DFT results

Cd4HgO5 [I4/m] by MS-PBEl (remark: doubtful: it includes the strain energy of another functional's geometry) -> ΔH_f -0.7 eV atom⁻¹
rhombohedral BTO by PBEsol+U -> mean electronic dielectric constant ε_∞ 5.552, long-wavelength index of refraction (isotropic average) 2.356, birefringence Δn (n_e − n_o) -0.103 [experiment: BaTiO3 (P4mm): electronic permittivity 5.4, size of the birefringence 0.097 (single crystal, at 450 nm); BaTiO3 (perovskite): refractive index 2.4 (single crystal, n0)]
half-Heusler SnPtMg by MACE-MPA-0 (machine-learned potential) -> ΔH_f -0.7 eV atom⁻¹
Pb2Hg2SSe3 [P3m1] by HSE06 -> ΔH_f -0.3 eV atom⁻¹
W8SiC3 [R-3m] by SevenNet-l3i5 (machine-learned potential) -> K_0 289 GPa
VRuMn2 [P4/mmm] by PET-OMat-S (machine-learned potential) (remark: not the ground state) -> single-crystal elastic constant C11 156.0 GPa, single-crystal elastic constant C12 223.3 GPa, single-crystal elastic constant C13 148.3 GPa, single-crystal elastic constant C33 221.4 GPa, single-crystal elastic constant C44 80.11 GPa
Mo2TiHfN2 [Pm] by HSEsol -> density of states within about 0.2 eV of the Fermi energy 0.315 states/eV per atom
CuCoTi4 [P4/mmm], +0.5% biaxial strain parallel to (110) by r2SCAN -> net magnetic moment μ 0.1 μ_B/atom
ZrPdCuIn [F-43m], on the lattice of TiPdCuIn by PBEsol -> density of states within about 0.2 eV of the Fermi energy 0.354 states/eV per atom, avg. Fermi velocity v_F 4.682 10⁵ m/s, Hill shear modulus 58.62 GPa, Young's modulus E in the Hill approximation 160.9 GPa, single-crystal elastic constant C11 243.9 GPa, single-crystal elastic constant C12 194.7 GPa
FeCa3N3 [Cmcm] by PET-OMat-S (machine-learned potential) -> lowest ω_opt(Γ) (< 0 if imaginary) 96.96 1/cm
Cd12V [Im-3] by r2SCAN -> volume 22 Å³ per atom
Cd2Al2Te5 [P-3m1] by HSE06+D3(BJ) (remark: doubtful: it includes the strain energy of another functional's geometry) -> ΔH_f -0.4 eV atom⁻¹
copper indium telluride (CuInTe2) [Pmn21] by PET-MAD-S 1.6 (machine-learned potential) -> θ_D^el 181.0 K [experiment: CuInTe2 (chalcopyrite, I-42d): Debye temperature 195 K (calorimetric, 0 K value, low-temperature specific heat)]
NiPt2Pd3Fe2 [Amm2], -4.5% strain along [010], no Poisson relaxation by r2SCAN -> density of states within about 0.2 eV of the Fermi energy 0.796 states/eV per atom, spin polarization near the Fermi level -51.42 %, max. atomic spin moment m_s 3.182 μB, axial stress under uniaxial loading (tensile positive) -20.53 GPa
Fe5Ti [F-43m] by PBEsol -> K_0 188 GPa
Ba2BiTaO6 [R-3], +2.4% shear strain between [1-100] and [0001] by LDA (remark: doubtful) -> harmonic average of the effective mass of holes over crystal directions 0.414 m₀
AlGa6Sb3As4 [Imm2] by HSE06 -> computed smallest direct gap 0.877 eV
Cd4SSe2Te [Amm2], at 2 GPa by PBEsol -> volume 28 Å³ per atom
Fe2WCSn [P4/mmm], +1% biaxial strain parallel to (001) by PBEsol -> density of states within about 0.2 eV of the Fermi energy 0.638 states/eV per atom, spin polarization near the Fermi level -43.90 %, max. atomic spin moment m_s 1.835 μB, orbital magnetic moment μ_L of the most magnetic species 0.077 μB, ΔE vs. the undeformed cell 3.599 meV atom⁻¹, average of the two in-plane principal stresses (tension taken as positive) 4.641 GPa
TeSe3O [P1] by RS-DDH -> computed smallest direct gap 1.757 eV
Ba2Pt4In3Ga [P-4m2] by r2SCAN -> computed band gap 0.0 eV
AuLiRb2H6 [I4/mmm] by PBEsol -> θ_D^el 224.3 K
MnLiK2H6 [P-3m1] by PBEsol -> Hill shear modulus 10.75 GPa, Young's modulus E in the Hill approximation 26.77 GPa, single-crystal elastic constant C11 39.49 GPa, single-crystal elastic constant C12 12.17 GPa, single-crystal elastic constant C13 -2.28 GPa, single-crystal elastic constant C33 63.66 GPa
AlNi4W [F-43m] by PBEsol -> K_0 239 GPa
GdCa3NP2 [Immm] by optPBE-vdW -> ΔH_f -1.3 eV atom⁻¹
K2PdO2 [Immm] by r2SCAN -> θ_D^el 290.1 K
TaHfO4 [P4/nmm] by r2SCAN (remark: doubtful: the average over energy may be far from the value at the Fermi level itself, and can even change the other way) -> density of states within about 0.4 eV of the Fermi energy 0.658 states/eV per atom
AlHg2AuSe4 [I-42m] by LDA -> computed band gap 0.0 eV
Mn2Hf2N [Cmmm] by r2SCAN -> density of states within about 0.2 eV of the Fermi energy 0.615 states/eV per atom, spin polarization near the Fermi level -17.76 %, Hill shear modulus 93.68 GPa, Young's modulus E in the Hill approximation 223.5 GPa, max. atomic spin moment m_s 2.995 μB, Poisson's ratio from the Hill-averaged bulk and shear moduli 0.193
Zr4MoGe3 [I4/mcm] by HSE06 -> density of states within about 0.4 eV of the Fermi energy 0.397 states/eV per atom
ZrTeHI [R3m] by LDA -> computed smallest direct gap 1.766 eV
AlMn3Ta2 [Cmmm], +2.4% biaxial strain parallel to (001) by MACE-MPA-0 (machine-learned potential) -> volume 14 Å³ per atom